Simulation summary

When a surface N atom (bonded to H and 3 Ga; level with the adsorbate-free surface's top heavy atom) beside reacted hexafluoroacetylacetone (enol) (split into C5HF6O2 (on Ga and N) and H (on N)) on bare GaN(10-10) surface (coverage 1.01 × 10¹⁴ cm⁻²) is calculated with PBEsol ΔSCF on r²SCAN+rVV10 geometries (remark: its lab check passed, but had no case like this; other products may be lower), the core-level N 1s binding energy (from the vacuum level of the adsorbate-free surface, calibrated to one measured line) is 403.20 eV and the core-level N 1s binding-energy shift (relative to the substrate's own line) is 1.12 eV.
We ran LAK ΔSCF on r²SCAN geometries on an N atom (bonded to 6 Ti at 2.05 to 2.20 Å; bonded to the added Ti; in the electrode's outer plane) at Ti on Hf's site (2.1 Å into the amorphous HfO2 from the electrode's outer plane) in a stack of amorphous HfO₂ layer between (001)-oriented TiN electrodes (remark: atoms' shifts narrowly missed their lab check; one small model of the interface; the stack has a lower, rebuilt form) and found that its core-level N 1s binding energy (from the Fermi level, calibrated to one measured line) is 397.30 eV and its core-level N 1s binding-energy shift (relative to the mean line inside the electrode without the defect) is 0.24 eV.
When an N atom (in C4H13HfN2O; bonded to 2 C and Hf, and to Hf of the surface) of the adsorbed product of the step O-Hf(NMe2)3* + H2O → O-Hf(NMe2)2(OH)* + HNMe2 (earlier: Hf(NMe2)4 binds at O-H and loses NMe2 as HNMe2) on amorphous HfO2 with 6.7 OH per nm² (coverage 0.84 per nm²) is calculated with PBEsol ΔSCF on r²SCAN+rVV10 geometries (remark: its lab check passed, but had no case like this; one small patch, and a learned potential made the glass; the product may have lower forms), the core-level N 1s binding energy (from the vacuum level of the adsorbate-free surface, calibrated to one measured line) is 402.66 eV.
When a surface N atom (bonded to 2 H and Si, and to Zr of the adsorbate; 0.1 Å below the adsorbate-free surface's top heavy atom) beside intact adsorbed Zr(NMe2)4 on dimerized Si(100) (2×1) fully covered by NH₂/H pairs, one per dimer, with the NH₂ groups in line along one side of the row (coverage 0.85 × 10¹⁴ cm⁻²) is calculated with HSE06 ΔSCF on r²SCAN+rVV10 geometries (remark: its lab check passed, but had no case like this), the core-level N 1s binding energy (from the vacuum level of the adsorbate-free surface, calibrated to one measured line) is 402.81 eV.
When an N atom (bonded to 2 C and Zr) of intact adsorbed Zr(NEtMe)4 on beta-Si₃N₄ (0001) (clean surface) (coverage 0.67 × 10¹⁴ cm⁻²) is calculated with PBEsol ΔSCF on r²SCAN+rVV10 geometries (remark: its lab check passed, but had no case like this; the surface is metastable, as it has a lower form; partly dissociated, with a bond stretched by over 18%), the core-level N 1s binding energy (from the vacuum level of the adsorbate-free surface, calibrated to one measured line) is 403.51 eV and the core-level N 1s binding-energy shift (relative to the substrate's own line) is 0.69 eV.
We ran HSE06 ΔSCF on r²SCAN+rVV10 geometries on an N atom (bonded to 2 C and Si) of intact adsorbed SiMe2(NMe2)2 on bare GaAs(110) surface (coverage 0.74 × 10¹⁴ cm⁻²) (remark: its lab check passed, but had no case like this) and found that its core-level N 1s binding energy (from the vacuum level of the adsorbate-free surface, calibrated to one measured line) is 403.83 eV.
We ran HSE06 ΔSCF on r²SCAN+rVV10 geometries on an N atom (in C3H10AlN2O; bonded to 2 H and N; accepting 2 H bonds from N) of the adsorbed product of the step N-AlMe(OiPr)* + N2H4 → N-Al(OiPr)(NHNH2)* + CH4 (earlier: AlMe2(OiPr) monomer binds at N-H and loses Me as CH4) on AlN(10-10) surface with every topmost Al capped by one NH₂ and every topmost N by one H (coverage 1.08 × 10¹⁴ cm⁻²) (remark: its lab check passed, but had no case like this; the product may have lower forms) and found that its core-level N 1s binding energy (from the vacuum level of the adsorbate-free surface, calibrated to one measured line) is 404.44 eV and its core-level N 1s binding-energy shift (relative to the substrate's own line) is 3.50 eV.
We ran HSE06 ΔSCF on r²SCAN+rVV10 geometries on an N atom (in C9H24HfN3; bonded to 2 C and Hf, and to Zr of the surface) of the adsorbed product of the step O-H* + Hf(NEtMe)4 → O-Hf(NEtMe)3* + HNEtMe on ZrO₂(-111) (monoclinic, hydroxylated, 2.3 terminal OH + 2.3 bridging OH + 2.3 H₂O per nm²) (coverage 0.75 × 10¹⁴ cm⁻²) (remark: its lab check passed, but had no case like this; the product may have lower forms) and found that its core-level N 1s binding energy (from the vacuum level of the adsorbate-free surface, calibrated to one measured line) is 402.58 eV.
When an N atom (in C6H18N3Sn; bonded to 2 C and Sn, and to Cu of the surface) of reacted Sn(NMe2)4 (split into C6H18N3Sn (on Cu) and C2H6N (on Cu)) on clean Cu(111) surface (coverage 0.67 × 10¹⁴ cm⁻²) is calculated with PBEsol ΔSCF on r²SCAN+rVV10 geometries (remark: its lab check passed, but had no case like this; other products may be lower), the core-level N 1s binding energy (from the Fermi level, calibrated to one measured line) is 398.08 eV.
We ran RPBE ΔSCF on r²SCAN+rVV10 geometries on a surface N atom (bonded to 5 Ti, and to Al of the adsorbate; 0.1 Å below the adsorbate-free surface's top heavy atom) beside the adsorbed product of the step AlMe2* → AlMe* + Me* (earlier: AlMe3 monomer dissociates at its bond to Me) on bare TiN(100) surface (coverage 0.86 × 10¹⁴ cm⁻²) (remark: its lab check passed, but had no case like this; the program warned about the relaxation's electronic state; the product may have lower forms) and found that its core-level N 1s binding energy (from the Fermi level, calibrated to one measured line) is 397.12 eV and its core-level N 1s binding-energy shift (relative to the substrate's own line) is -0.10 eV.
We ran r²SCAN ΔSCF on r²SCAN+rVV10 geometries on an N atom (in C8H22N2Si; bonded to H, C and Si) of reacted SiH2(NHtBu)2 (turned into C8H23N2Si (with H from the slab, on Ru)) on Ru(0001) surface with a monolayer of hydrogen adsorbed at fcc hollow sites (coverage 0.63 × 10¹⁴ cm⁻²) (remark: its lab check passed, but had no case like this; other products may be lower) and found that its core-level N 1s binding energy (from the Fermi level, calibrated to one measured line) is 398.51 eV.
We ran PBEsol ΔSCF on r²SCAN+rVV10 geometries on an N atom (in C4H12N2Ti; bonded to 2 C and Ti) of the adsorbed product of the step Ti(NMe2)3* → Ti(NMe2)2* + NMe2* (earlier: Ti(NMe2)4 dissociates at its bond to NMe2) on clean Ir(111) surface (coverage 0.98 × 10¹⁴ cm⁻²) (remark: its lab check passed, but had no case like this; the product may have lower forms) and found that its core-level N 1s binding energy (from the Fermi level, calibrated to one measured line) is 397.79 eV.